BCTi2 [C2/m, #12] by a learned potential, on a structure that the potential relaxed and DFT didn't → MLFF formation energy E_form of the MLFF-optimised structure without DFT re-optimisation -0.887 eV atom⁻¹, machine-learned force field energy above the hull of competing phases (MLFF-optimised geometry, not optimised by DFT) 22 meV per atom